Simulation summary

aqueous Si–N cleavage of the Si(OH)3-NHSiH3 cluster model of SiN_x with water as the reactant and H2SO4 as the promoter, 3 additional explicit water molecules, 1 M preassociated etchant, associative pathway / LC-ωPBE-D3(BJ)/SMD//B3LYP-D4 (remark: this method missed its lab check; in ωB97M-V/SMD it lies below a neighboring minimum, so is no barrier from that side) / relative Gibbs energy of TS1 (Si-O formation, 25 °C, separated reactants taken as zero): 22.4 kJ mol⁻¹
SiF2N(CH3)2 adsorbed on Ni-terminated δ-Ni2Si(100) (axes b < a < c) / optB88-vdW//rev-vdW-DF2 (remark: the same calculation in rev-vdW-DF2 missed its lab check) / formation energy with respect to gaseous CH4, NH3, SiH4, HF and H2: -3.13 eV
Rh/Rh(1 ML)/Ru(0001) with the overlayer pseudomorphic, single adatom / DFT (PBEsol) (remark: the same calculation in r2SCAN+rVV10 missed its lab check on metal adatoms; the added element's arrangement is assumed) / adsorption energy referenced to the isolated gas-phase atom (negative if bound): -4.969 eV
interstitial hydrogen in amorphous indium gallium zinc oxide (In:Ga:Zn = 1:1:2), S3 (162-atom structural model) / r2SCAN + transition-state theory (remark: a learned potential made the glass; the activation energy is too high, to judge by measurements) / log10 of the defect diffusivity in cm²/s, charge +1, 100 °C: -15.0 / log10 of the defect diffusivity in cm²/s, charge +1, 200 °C: -12.2 / log10 of the defect diffusivity in cm²/s, charge +1, 300 °C: -10.3 / log10 of the defect diffusivity in cm²/s, charge +1, 400 °C: -9.0
decomposition of surface-bound SiH2CH3 to surface-bound CH3 and SiH2 on silicon-terminated C54-TiSi2(111) / RPBE//rev-vdW-DF2 (remark: not checked against measurements) / energy of reaction with all species adsorbed separately: 0.34 eV
amorphous In-Zn oxide (In:Zn = 1:3), O atom (bonded to 1 In and 3 Zn; 3.05 Å from the defect) at an O vacancy holding two H (charge +2; as one H on metal and a hydroxyl; the missing O was bonded to 1 In and 3 Zn; nearest metals Zn at 2.0 Å, Zn at 2.3 Å, Zn at 2.4 Å, In at 2.4 Å and Zn at 3.2 Å) / r2SCAN meta-GGA (remark: such values missed their lab check; a learned potential made the glass) / ¹⁷O quadrupole coupling constant (C_Q): -1.06 MHz / quadrupole asymmetry parameter η: 0.73
electron-impact fragmentation of MoCl(CO)3 gas into the anion MoCl(CO)2⁻ and the cation CO⁺ / B2GP-PLYP-D3(BJ)//ωB97X-D3(BJ) (remark: not checked against measurements) / reaction threshold energy from thermochemistry at 0 K: 13.45 eV
gas-phase reaction AlH2(OEt) → AlH3 + MeCHO / transition-state theory on PBE0-D3(BJ) (remark: not checked against measurements; the saddle lies below the separated products) / log10(k∞/s⁻¹) at 200 °C: -5.0 / log10(k∞/s⁻¹) at 300 °C: -1.1 / log10(k∞/s⁻¹) at 400 °C: 1.7
P42/nmc-phase HfO2 whose cation sites are 6.25% V and whose anion sites are 3.12% N, relaxed lattice parameters and positions (zero stress), one Hf30V2O62N2 SQS, no configurational averaging / r2SCAN+rVV10 / unit-cell volume per cation site: 33.02 Å³
Si2N2O in Cmc21, Cu on Si's site, charge 0, spin 3/2, about C1 symmetry, nucleus: N with 2 Si at 1.71 Å and 1 Cu at 1.88 Å, 1.88 Å from the atom with the most spin / PBEsol on HSE06 geometries / isotropic hyperfine parameter A_iso of ¹⁴N: 11.7 MHz / axial part b of the ¹⁴N hyperfine interaction (A∥ = a_iso + 2b): 4.23 MHz / e²Qq/h (¹⁴N): 1.57 MHz / atomic spin population (Voronoi partitioning): 0.414 electrons
12-formula-unit anatase TiO2 cell containing 2 Al_Ti and 1 oxygen vacancy (V_O), space group P1, single quasi-random configuration, relaxed stress-free cell / r2SCAN+rVV10 (remark: not checked against measurements) / average Ti bond length: 1.923 Å / effective coordination number of Ti: 5.5 / average Al bond length: 1.868 Å / effective coordination number of Al: 5.5
the gas-phase ion-pair formation e⁻ + RuMeF2 → RuMeF⁺ + F⁻ + e⁻ / ωB97M-V//ωB97X-D3(BJ) (remark: not checked against measurements) / reaction threshold energy from thermochemistry at 0 K: 9.76 eV